Simulation summary

With DFT (r2SCAN), we obtain for monoclinic Sc6AuIn3 in P21/m, No. 11 an indium 5p occupation number per atom of 2.6 and an E_F-referenced center of mass of the occupied In 5p partial DOS of -2.28 eV.
Calculations on orthorhombic Ba2AuZrS5 in Cmc21, No. 36 with r²SCAN+rVV10 yield a barium 5p occupation number per atom of 6.0, an E_F-referenced center of mass of the occupied Ba 5p partial DOS of -12.39 eV, a gold 5d occupation number per atom of 9.4, an E_F-referenced center of mass of the occupied Au 5d partial DOS of -3.84 eV, a zirconium 4d occupation number per atom of 2.6 and a sulfur 3p occupation number per atom of 5.0.
With r²SCAN+rVV10, we obtain for ZnIn6Sb2 in P-62m a zinc 3d occupation number per atom of 9.9, an E_F-referenced center of mass of the occupied Zn 3d partial DOS of -7.73 eV, an indium 5s occupation number per atom of 1.5, an E_F-referenced center of mass of the occupied In 5s partial DOS of -4.47 eV, an indium 5p occupation number per atom of 1.7 and an E_F-referenced center of mass of the occupied In 5p partial DOS of -3.93 eV.
Calculations on orthorhombic Zr2Rh5In in Pbam, No. 55 with DFT (r2SCAN) yield a zirconium 4d occupation number per atom of 2.9, an E_F-referenced center of mass of the occupied Zr 4d partial DOS of -2.89 eV, a rhodium 4d occupation number per atom of 8.3, an E_F-referenced center of mass of the occupied Rh 4d partial DOS of -2.47 eV, an indium 5s occupation number per atom of 1.1 and an E_F-referenced center of mass of the occupied In 5s partial DOS of -6.62 eV.
With DFT (r2SCAN), we obtain for tetragonal FeNiPdPt in I-4m2, No. 119 a platinum 5d occupation number per atom of 9.1 and an E_F-referenced center of mass of the occupied Pt 5d partial DOS of -3.69 eV.
With r²SCAN+rVV10, we obtain for triclinic C28H26N4NiS4 in P-1, No. 2 a nitrogen 2p occupation number per atom of 3.2, a centroid of the occupied N 2p PDOS (E_VBM = 0) of -5.24 eV, a hydrogen 1s occupation number per atom of 0.7, a centroid of the occupied H 1s PDOS (E_VBM = 0) of -6.62 eV, a nickel 3d occupation number per atom of 8.8 and a centroid of the occupied Ni 3d PDOS (E_VBM = 0) of -1.08 eV.
Calculations on monoclinic Y3Pd3Al8 in C2/m, No. 12 with DFT (r2SCAN) yield an yttrium 4d occupation number per atom of 2.2, an E_F-referenced center of mass of the occupied Y 4d partial DOS of -2.42 eV, a palladium 4d occupation number per atom of 9.3, an E_F-referenced center of mass of the occupied Pd 4d partial DOS of -3.92 eV, an aluminum 3p occupation number per atom of 2.2 and an E_F-referenced center of mass of the occupied Al 3p partial DOS of -3.23 eV.
Calculations on monoclinic NaC2N3 in P21/c, No. 14 with DFT (r2SCAN) yield a carbon 2p occupation number per atom of 2.0, a centroid of the occupied C 2p PDOS (E_VBM = 0) of -5.29 eV, a nitrogen 2p occupation number per atom of 3.7 and a centroid of the occupied N 2p PDOS (E_VBM = 0) of -3.21 eV.
With r²SCAN+rVV10, we obtain for monoclinic CsKSiSe3 in C2/m, No. 12 a cesium 5p occupation number per atom of 6.0, a centroid of the occupied Cs 5p PDOS (E_VBM = 0) of -7.72 eV, a potassium 3p occupation number per atom of 6.0, a centroid of the occupied K 3p PDOS (E_VBM = 0) of -13.22 eV, a silicon 3p occupation number per atom of 2.3 and a selenium 4p occupation number per atom of 4.8.
With DFT (r2SCAN), we obtain for orthorhombic copper magnesium tin selenide (Cu2MgSnSe4) in Pmn21, No. 31 a copper 3d occupation number per atom of 9.8, a centroid of the occupied Cu 3d PDOS (E_VBM = 0) of -1.76 eV, a tin 5s occupation number per atom of 1.3, a centroid of the occupied Sn 5s PDOS (E_VBM = 0) of -8.62 eV, a tin 5p occupation number per atom of 2.0 and a selenium 4p occupation number per atom of 4.9.
Calculations on monoclinic Zn3GaAl in C2/m, No. 12 with DFT (r2SCAN) yield a zinc 3d occupation number per atom of 10, an E_F-referenced center of mass of the occupied Zn 3d partial DOS of -7.77 eV, a gallium 4s occupation number per atom of 1.4, an E_F-referenced center of mass of the occupied Ga 4s partial DOS of -6.06 eV, a gallium 4p occupation number per atom of 2.6 and an E_F-referenced center of mass of the occupied Ga 4p partial DOS of -3.86 eV.
With DFT (r2SCAN), we obtain for CoIrGe in Pnma a germanium 4p occupation number per atom of 2.9 and an E_F-referenced center of mass of the occupied Ge 4p partial DOS of -5.06 eV.
Calculations on monoclinic Ag2Au3Ge in P21/m, No. 11 with DFT (r2SCAN) yield a germanium 4p occupation number per atom of 3.0 and an E_F-referenced center of mass of the occupied Ge 4p partial DOS of -4.06 eV.
Calculations on tetragonal Sc2ZrCuO in P4/mmm, No. 123 with DFT (r2SCAN) yield a scandium 3d occupation number per atom of 1.9, an E_F-referenced center of mass of the occupied Sc 3d partial DOS of -1.72 eV, a zirconium 4d occupation number per atom of 3.1, an E_F-referenced center of mass of the occupied Zr 4d partial DOS of -1.66 eV, a copper 3d occupation number per atom of 9.6 and an E_F-referenced center of mass of the occupied Cu 3d partial DOS of -2.84 eV.
Calculations on monoclinic Na2MnZr2S6 in C2/m, No. 12 with DFT (r2SCAN) yield a manganese 3d occupation number per atom of 5.3, a centroid of the occupied Mn 3d PDOS (E_VBM = 0) of -2.60 eV, a zirconium 4d occupation number per atom of 2.6, a sulfur 3p occupation number per atom of 4.9 and a centroid of the occupied S 3p PDOS (E_VBM = 0) of -2.71 eV.
With DFT (r2SCAN), we obtain for W3MnB3 in Cmcm a tungsten 5d occupation number per atom of 4.9, an E_F-referenced center of mass of the occupied W 5d partial DOS of -4.01 eV, a manganese 3d occupation number per atom of 5.8, an E_F-referenced center of mass of the occupied Mn 3d partial DOS of -2.63 eV, a boron 2p occupation number per atom of 2.6 and an E_F-referenced center of mass of the occupied B 2p partial DOS of -5.46 eV.
Calculations on monoclinic RbTaOBr2Cl2 in C2, No. 5 with r²SCAN+rVV10 yield a bromine 4p occupation number per atom of 5.4, a centroid of the occupied Br 4p PDOS (E_VBM = 0) of -1.30 eV, a chlorine 3p occupation number per atom of 5.4 and a centroid of the occupied Cl 3p PDOS (E_VBM = 0) of -2.09 eV.
Calculations on tetragonal ordered Ba0.5Sr0.5Ni2V2O8 in I-4c2, No. 120 with r²SCAN+U yield a barium 5p occupation number per atom of 5.9, a centroid of the occupied Ba 5p PDOS (E_VBM = 0) of -10.31 eV, a nickel 3d occupation number per atom of 8.2, a centroid of the occupied Ni 3d PDOS (E_VBM = 0) of -2.34 eV, a vanadium 3d occupation number per atom of 2.9 and a centroid of the occupied V 3d PDOS (E_VBM = 0) of -3.28 eV.
With DFT (r2SCAN), we obtain for orthorhombic La2AlSi2 in Pbam, No. 55 a silicon 3p occupation number per atom of 2.8 and an E_F-referenced center of mass of the occupied Si 3p partial DOS of -2.97 eV.
With DFT (r2SCAN), we obtain for tetragonal La5Ni2In in I4/mcm, No. 140 a lanthanum 5d occupation number per atom of 2.3, an E_F-referenced center of mass of the occupied La 5d partial DOS of -1.49 eV, a lanthanum 4f occupation number per atom of 0.2, an E_F-referenced center of mass of the occupied La 4f partial DOS of -1.17 eV, a nickel 3d occupation number per atom of 8.8 and an E_F-referenced center of mass of the occupied Ni 3d partial DOS of -1.91 eV.
Calculations on trigonal Rb3Ca2PbBr9 in P-3m1, No. 164 with r²SCAN+rVV10 yield a rubidium 4p occupation number per atom of 6.0, a centroid of the occupied Rb 4p PDOS (E_VBM = 0) of -9.93 eV, a lead 6s occupation number per atom of 2.0, a centroid of the occupied Pb 6s PDOS (E_VBM = 0) of -5.83 eV, a lead 6p occupation number per atom of 1.4 and a bromine 4p occupation number per atom of 5.7.
With DFT (r2SCAN), we obtain for monoclinic CaAl2SiO6 in P2/c, No. 13 an aluminum 3p occupation number per atom of 0.7, a centroid of the occupied Al 3p PDOS (E_VBM = 0) of -3.81 eV, a silicon 3p occupation number per atom of 0.9, a centroid of the occupied Si 3p PDOS (E_VBM = 0) of -4.64 eV, an oxygen 2p occupation number per atom of 5.2 and a centroid of the occupied O 2p PDOS (E_VBM = 0) of -2.67 eV.
With DFT (r2SCAN), we obtain for orthorhombic Y2RhAuGa4 in Amm2, No. 38 an yttrium 4d occupation number per atom of 2.1, an E_F-referenced center of mass of the occupied Y 4d partial DOS of -2.57 eV, a rhodium 4d occupation number per atom of 8.4, an E_F-referenced center of mass of the occupied Rh 4d partial DOS of -2.35 eV, a gold 5d occupation number per atom of 9.4 and an E_F-referenced center of mass of the occupied Au 5d partial DOS of -5.54 eV.
With DFT (r2SCAN), we obtain for orthorhombic Ca3Mg8Zn3 in Immm, No. 71 a zinc 3d occupation number per atom of 10 and an E_F-referenced center of mass of the occupied Zn 3d partial DOS of -7.41 eV.